Simulation summary

We ran r²SCAN on tetragonal B₄Re₄Y (No. 137) and found that its ε_2^inter(0.5 eV) is 111, its ε_2^inter(0.75 eV) is 77, its ε_2^inter(1 eV) is 46, its ε_2^inter(1.25 eV) is 26, its ε_2^inter(1.5 eV) is 23 and its ε_2^inter(2 eV) is 23.
When tetragonal GaIn₃Pd₄ (No. 123) is calculated with r²SCAN, the ε_2^inter(3 eV) is 8.7 and the ε_2^inter(5 eV) is 7.3.
When Ca2Pd4Sn3Sb (P-4m2) is calculated with r²SCAN, the ε_2^inter(3 eV) is 5.6 and the ε_2^inter(5 eV) is 6.9.
We ran r²SCAN on TiV5Ir2 (P-4m2) and found that its ε_2^inter(3 eV) is 17 and its ε_2^inter(5 eV) is 11.
We ran r²SCAN on tetragonal Ge₂Ti₂W (No. 127) and found that its ε_2^inter(3 eV) is 16 and its ε_2^inter(5 eV) is 11.
When orthorhombic Ir₆MgTi₅ (No. 71) is calculated with r²SCAN, the ε_2^inter(3 eV) is 25 and the ε_2^inter(5 eV) is 13.
We ran r²SCAN on tetragonal Ru₅Si₄Zn (No. 123) and found that its ε_2^inter(0.5 eV) is 34, its ε_2^inter(0.75 eV) is 17, its ε_2^inter(1 eV) is 30, its ε_2^inter(1.25 eV) is 15, its ε_2^inter(1.5 eV) is 12 and its ε_2^inter(2 eV) is 9.2.
When monoclinic Rh₃Sc₂Zn₂ (No. 12) is calculated with r²SCAN, the ε_2^inter(0.5 eV) is 69, the ε_2^inter(0.75 eV) is 57, the ε_2^inter(1 eV) is 32, the ε_2^inter(1.25 eV) is 30, the ε_2^inter(1.5 eV) is 24 and the ε_2^inter(2 eV) is 17.
We ran r²SCAN on hexagonal AgNiP₂Sr₂ (No. 187) and found that its ε_2^inter(0.5 eV) is 14, its ε_2^inter(0.75 eV) is 19, its ε_2^inter(1 eV) is 4.0, its ε_2^inter(1.25 eV) is 5.4, its ε_2^inter(1.5 eV) is 4.9 and its ε_2^inter(2 eV) is 6.6.
We ran r²SCAN on cubic MnNb₆Sn (No. 200) and found that its ε_2^inter(3 eV) is 16 and its ε_2^inter(5 eV) is 10.
When tetragonal GeIn₂Te₄ (No. 121) is calculated with r²SCAN+rVV10, the ε_2^inter(3 eV) is 9.6 and the ε_2^inter(5 eV) is 9.1.
When Ho2Ni2Pb (Cmmm) is calculated with r²SCAN, the ε_2^inter(3 eV) is 14 and the ε_2^inter(5 eV) is 7.0.
When tetragonal In₂MgSr (No. 123) is calculated with r²SCAN, the ε_2^inter(0.5 eV) is 54, the ε_2^inter(0.75 eV) is 46, the ε_2^inter(1 eV) is 33, the ε_2^inter(1.25 eV) is 23, the ε_2^inter(1.5 eV) is 20 and the ε_2^inter(2 eV) is 10.
We ran r²SCAN on monoclinic Pt₃Zn₇ (No. 12) and found that its ε_2^inter(3 eV) is 10 and its ε_2^inter(5 eV) is 7.7.
When orthorhombic Au₃Pd₄Y (No. 51) is calculated with r²SCAN, the ε_2^inter(3 eV) is 13 and the ε_2^inter(5 eV) is 5.9.
We ran r²SCAN on tetragonal AgPd₆Pt (No. 123) and found that its ε_2^inter(3 eV) is 10 and its ε_2^inter(5 eV) is 4.8.
When orthorhombic IrPtSr (No. 74) is calculated with r²SCAN, the ε_2^inter(0.5 eV) is 40, the ε_2^inter(0.75 eV) is 48, the ε_2^inter(1 eV) is 49, the ε_2^inter(1.25 eV) is 44, the ε_2^inter(1.5 eV) is 43 and the ε_2^inter(2 eV) is 21.
When tetragonal AlMgSi (No. 129) is calculated with r²SCAN, the ε_2^inter(3 eV) is 41 and the ε_2^inter(5 eV) is 4.9.
We ran r²SCAN on Sr2AgAu3Ge4 (P-4m2) and found that its ε_2^inter(3 eV) is 10 and its ε_2^inter(5 eV) is 6.9.
When Pt4AgBi (F-43m) is calculated with r²SCAN, the ε_2^inter(3 eV) is 18 and the ε_2^inter(5 eV) is 7.6.
We ran r²SCAN on trigonal Al₂La₂Pd₃Pt (No. 156) and found that its ε_2^inter(3 eV) is 11 and its ε_2^inter(5 eV) is 7.0.
When Hf5Rh6In (Immm) is calculated with r²SCAN, the ε_2^inter(3 eV) is 12 and the ε_2^inter(5 eV) is 13.
When rhombohedral Pd₄Sc₃Zn (No. 166) is calculated with r²SCAN, the ε_2^inter(3 eV) is 6.0 and the ε_2^inter(5 eV) is 13.
When orthorhombic InNiY (No. 62) is calculated with r²SCAN, the ε_2^inter(0.5 eV) is 58, the ε_2^inter(0.75 eV) is 51, the ε_2^inter(1 eV) is 37, the ε_2^inter(1.25 eV) is 29, the ε_2^inter(1.5 eV) is 20 and the ε_2^inter(2 eV) is 20.